According to PBEsol, Ni3AgN (Pm-3m, No. 221) ((001) biaxial strain, ε = -1.5%) has a total magnetic moment per atom of 0.00 μB/atom.
At the GLLB-SC level, Pb2SeS3 (Pm, No. 6) shows a calculated E_g of 1.49 eV.
At the PBEsol+DMFT level, NbWPt2 (Pmmm, No. 47) shows a largest lasting magnetic moment of any d shell in the paramagnetic regime of 0.092 μB, a largest instantaneous d-electron local moment of 1.710 μB and a quasiparticle mass renormalization of 1.030.
According to rVV10, Ti2SSe3 (Pm, No. 6) (+1.5% [100] uniaxial strain) (remark: without LO-TO splitting) has a maximum zone-center phonon frequency (no LO-TO splitting) of 327 1/cm.
According to PBEsol, Gd3ScC (Pm-3m, No. 221) has a mean atomic volume of 24.6 A^3/atom.
According to HSE06, Y2CrN (R-3m, No. 166) has a total magnetic moment per atom of 0.81 μB/atom.
According to TASK, WTi2S5Te (P3m1, No. 156) (using the WMo2S5Te cell parameters) has a N(E) within ~0.2 eV of E_F of 0.427 states/eV per atom, a spin polarization near the Fermi level of 62.37 % and a maximum site-projected spin moment of 0.749 μB.
According to vdW-DF-cx, Cu2ZnBr4 (I-42m, No. 121) has a Debye temperature (elastic) of 151.5 K.